First-principles data

[HSE06+D3(BJ)] Ti₃SeTe₅ (space group No. 156), with the lattice vectors of Zr₃SeTe₅: mean density of states in a window of roughly ±0.2 eV centred on E_F = 0.210 states/eV per atom